DFT results

Q: What does PBE+U give for Cr2O3 (space group R-3c)?
A: The calculated E_g is 2.73 eV.
When it is measured, the band gap is 3.3 eV (crystalline).